- amorphous HfO2 with 6.7 OH per nm², one impact of a neutral 25 eV Ar atom, incident along the normal, on a line that passes 1.81 Å from H 0.8 Å below the top and 1.95 Å from O 1.2 Å below the top, slab at 0 K, depths below the host's highest atom, negative above it: r2SCAN molecular dynamics (remark: the total energy wasn't well conserved; one trajectory, not a mean; a learned potential made the glass) ΔE_pot at 1.2 fs -0.01 eV, ΔE_pot at 7.1 fs 0.07 eV, ΔE_pot at 13 fs 0.51 eV, ΔE_pot at 19 fs 1.37 eV, ΔE_pot at 25.1 fs 1.71 eV, ΔE_pot at 31.2 fs 2.93 eV
- bare Mo(110), one impact of a neutral 25 eV Cl atom, incident along the normal, aimed at a point 0.1 Å from the highest Mo atom, on a line that passes 0.10 Å from Mo at the top and 1.47 Å from Mo 2.1 Å below the top, slab at 0 K, depths below the host's highest atom, negative above it: r2SCAN molecular dynamics (remark: one trajectory, not a mean) ΔE_pot at 0.7 fs -2.01 eV, ΔE_pot at 5.9 fs -3.07 eV, ΔE_pot at 11 fs -3.60 eV, ΔE_pot at 16.2 fs 5.56 eV, ΔE_pot at 20.4 fs 18.48 eV, ΔE_pot at 28.6 fs -1.56 eV
- O/W(110) at a coverage of 10.6 atoms/nm², recoil ejection of O from the surface, kick along the outward normal to the O atom, which has 3 O-W bonds to the surface and is outermost, 0.85 nm² cell at 0 K, one trajectory after a recoil of 7.486 eV: r2SCAN molecular dynamics ΔE_pot at 5.9 fs 1.83 eV, ΔE_pot at 13.4 fs 4.73 eV, ΔE_pot at 24.58 fs 6.11 eV, ΔE_pot at 37.37 fs 6.62 eV, ΔE_pot at 58.37 fs 6.93 eV
- Si(100)-(2×1), with one H on each dimer atom, one impact of a neutral 50 eV Ar atom, incident at 75° from the normal, on a line that passes 1.61 Å from H 1.4 Å above the top and 0.75 Å from H 1.4 Å above the top, slab at 0 K, depths below the host's highest atom, negative above it: r2SCAN molecular dynamics (remark: one trajectory, not a mean) ΔE_pot at 175.3 fs 8.80 eV, ΔE_pot at 216 fs 7.08 eV, ΔE_pot at 337.3 fs 7.71 eV